First-principles data

orthorhombic Ga$_3$AlAs$_4$ [Pmm2], +1% biaxial strain in the (100) plane
functional: GFN1-xTB (tight binding)
volume: 23.7 Å³ per atom

tetragonal WRuO$_4$ [P$\bar{4}$2$_1$m], +1% biaxial strain in the (001) plane
functional: PET-OMat-S (machine-learned potential)
volume: 11.4 Å³ per atom

monoclinic InGa$_7$P$_5$As$_3$ [Cm], +2% uniaxial strain along [010]
functional: GGA-PBE
electron effective mass: 0.05 electron masses

hexagonal TaCu$_5$ [P6$_3$22]
functional: EAM (force field)
bulk modulus: 132 GPa